DFT results

Calculations on PbCaS2 (R-3m) with r²SCAN-L yield a harmonic average of the effective mass of holes over crystal directions of 0.367 m₀.